r²SCAN predicts that Nb3Se2 (I4/mmm) has a bulk modulus B of 59 GPa.
r²SCAN gives Sn5Pd3Na2 (Pnma) a bulk modulus B of 70 GPa.
r²SCAN gives CdAl4Sb4S (R3m) a bulk modulus B of 55 GPa.
r²SCAN predicts that TiTlSbO6 (P312) has a bulk modulus B of 153 GPa.
r²SCAN+rVV10 gives HgCs3I5 (Pbca) a bulk modulus B of 11 GPa.
r²SCAN predicts that Zr5CuIn3 (P-62m) has a bulk modulus B of 105 GPa.
r²SCAN+rVV10 gives wurtzite-stannite SnHgAg2Se4 a bulk modulus B of 48 GPa.
r²SCAN gives LaCa2N2 (R-3m) a bulk modulus B of 49 GPa.
r²SCAN predicts that NbSnO4 (Cm) has a bulk modulus B of 157 GPa.
r²SCAN+U gives Cu3BaO4 (Pm-3n) a bulk modulus B of 134 GPa.
r²SCAN predicts that copper zinc silicon sulfide (Pmn21) has a bulk modulus B of 87 GPa.
r²SCAN gives Mg3Ge2O9H4 (P31m) a bulk modulus B of 57 GPa.
r²SCAN predicts that ThY4N4 (I4/m) has a bulk modulus B of 129 GPa.
r²SCAN+U predicts that CoTe6O13 (R-3) has a bulk modulus B of 48 GPa.
r²SCAN+rVV10 gives In5RbS8 (C2/m) a bulk modulus B of 48 GPa.
r²SCAN predicts that Ca2PCl (R-3m) has a bulk modulus B of 39 GPa.
r²SCAN+rVV10 gives CdMg4Se5 (I-4) a bulk modulus B of 51 GPa.
r²SCAN+U gives manganese orthotitanate spinel (Fd-3m) a bulk modulus B of 163 GPa.
Experiment gives CoFe2O4 (Fd-3m) a bulk modulus of 185.7 GPa. r²SCAN+U gives spinel cobalt ferrite (Fd-3m) a bulk modulus B of 183 GPa.
r²SCAN+rVV10 gives AlCdSbSe (R3m) a bulk modulus B of 55 GPa.
r²SCAN+rVV10 predicts that YAsS (Pnma) has a bulk modulus B of 90 GPa.
r²SCAN predicts that ullmannite-type NiSbSe has a bulk modulus B of 95 GPa.
r²SCAN+rVV10 gives ScBiS3 (Pnma) a bulk modulus B of 48 GPa.
GGA-PBEsol gives Mn2WB4 (Immm) a bulk modulus B of 320 GPa.
r²SCAN+rVV10 gives thallium gallium telluride (I4/mcm) a bulk modulus B of 29 GPa.
r²SCAN predicts that LiInS2 (Pna21) has a bulk modulus B of 40 GPa.
LDA predicts that Sn2CuBa (Cmcm) has a bulk modulus B of 59 GPa.
r²SCAN predicts that Pt5Ba8 (Amm2) has a bulk modulus B of 31 GPa.
r²SCAN predicts that GdLaO2 (R-3m) has a bulk modulus B of 123 GPa.
r²SCAN gives ZnNi3La3 (Cmcm) a bulk modulus B of 70 GPa.
GGA-PBEsol predicts that Al3TiY2 (R-3m) has a bulk modulus B of 83 GPa.
r²SCAN predicts that CeMg4Rh2 (P42/mnm) has a bulk modulus B of 56 GPa.